LDA gives an antimony substitutional on tungsten (SbW) (11-fold site) in WAl<sub>4</sub> (Cm, #8) (1-in-6 replacement) a mean density of states in a window of roughly ±0.4 eV centred on E<sub>F</sub> of 0.295 states/eV per atom. HSE06 predicts that a neutral niobium antisite on the aluminum site (NbAl) (site 2 of 2) in D022 niobium trialuminide (supercell of 36 atoms) has a mean density of states in a window of roughly ±0.4 eV centred on E<sub>F</sub> of 0.207 states/eV per atom. PBEsol gives a nickel substitutional on gold (NiAu) in MgYAu<sub>2</sub> (Fm-3m, #225) (1-in-16 replacement) a mean density of states in a window of roughly ±0.4 eV centred on E<sub>F</sub> of 0.536 states/eV per atom. r2SCAN gives a fluorine substitutional on boron (FB) in Mg<sub>2</sub>Ir<sub>5</sub>B<sub>2</sub>As (P4/mbm, #127) (1-in-12 replacement) (remark: doubtful: a label or description may not fit the structure that was computed) a mean dopant-site bond length (CN = 6) of 2.410 Å.